Computed values

Pt4 S1 Se9 V1 in #156, Sb_Se defect (site 8 of 9), 1 in 27 by r²SCAN+D3(BJ) (remark: doubtful: the cells may differ in a second way, such as a distortion that only some of them made, so their differences needn't come from the stated change) => density of states within about 0.4 eV of the Fermi level 0.282 states/eV per atom, spin polarisation near the Fermi level 36.12 %, net spin moment of the cell 4.115 μB, largest spin moment on one atom 1.623 μB